Calculated properties

At the transition-state theory on optB88-vdW//r2SCAN+rVV10 (no better than guessing on published processes) level, the initial uptake of (2,4-dimethylpentadienyl)(ethylcyclopentadienyl)ruthenium after the inhibitor butylphosphonic acid (100 Pa; a layer with a one-molecule gap in each cell wherever it stays) on clean TiN(100) vs. a-SiO<sub>2</sub> with 4.1 OH/nm² (precursor partial pressure 10 Pa) (remark: r2SCAN+rVV10 missed its lab check on sticking probabilities; first steps on ideal surfaces, not a film's selectivity; one patch of a glass that a learned potential made; the slab has a lower form; this approach missed its lab check on selectivity; uptake on SiO2 is rough; uptake on TiN(100) may be too low) shows a log10(rate on TiN(100) / rate on SiO<sub>2</sub>) at 150 °C of -46.8, a log10(rate on TiN(100) / rate on SiO<sub>2</sub>) at 250 °C of -36.9 and a log10(rate on TiN(100) / rate on SiO<sub>2</sub>) at 350 °C of -31.7.